Computed values

- tetragonal Cu$_2$FeGeS$_4$ (I$\bar{4}$2m), neutral Fe antisite on the Ge site, 32-atom cell, from the pure elements: DFT-PBE (remark: not the ground state) formation enthalpy 0.6 eV
- monoclinic iron nickel silicide FeNiSi$_2$ (P2$_1$): PET-OMat-S (machine-learned potential) (remark: without LO-TO splitting) highest Γ-point phonon frequency 446 cm-1
- tetragonal cobalt zirconium silicide Co$_2$ZrSi$_2$ (I4/mmm): WC density of states within about 0.2 eV of the Fermi energy 0.514 states/eV per atom
- monoclinic Mg$_5$CdSeTe$_5$ (Cm): MACE-MPA-0+D3(BJ) (machine-learned potential) G$_H$ 12.08 GPa, E$_{Hill}$ 32.96 GPa, Γ-point frequency of the computational cell's topmost phonon branch 275.5 cm-1, formation energy referenced to the Cm phases of Cd$_6$SeTe$_5$ and Mg$_6$SeTe$_5$ 6.455 meV per atom
- Sn4S5Se3 (Pm), sheet, 2 layers: DFT (LDA) (remark: doubtful) electron affinity (EA) 5.5 eV
- (10$\bar{1}$0)-oriented wurtzite magnesium telluride surface, 8.0 Å film: DFT-PBE mean nearest-neighbour distance 2.739 angstrom, slab thickness between the outermost nuclei 5.859 angstrom, minimum atomic pair distance r$_{min}$ 2.694 angstrom
- hexagonal hafnium molybdenum nitride HfMoN$_2$ (P$\bar{6}$m2): DFT-PBE volume per atom 13 Å^3/atom
- orthorhombic ordered Si$_{0.75}$Ge$_{0.25}$O$_2$ (Cmmm), Al atom occupying a Si lattice site (site 2 of 2), 1 in 6: PBE+D3 (remark: doubtful: it includes the strain energy of another functional's geometry) substitutional energy 0.5 eV